{"compound": "OH/H-terminated Si0.5Ge0.5(100), OH on dimer Si and H on dimer Ge, on alternate sides of the row", "system": "recoil ejection of Si(OH) from the surface, 7.605 eV center-of-mass recoil of Si(OH) along the outward normal, with its Si atom 2.10 Å below the highest atom and 3 Si-Ge bonds to the substrate, cell area 1.22 nm², T = 0 K, one trajectory", "method": "r²SCAN molecular dynamics", "restoring force on the Si(OH) group at t = 105.96 fs [eV/Å]": 0.58, "restoring force on the Si(OH) group at t = 131.4 fs [eV/Å]": 0.32}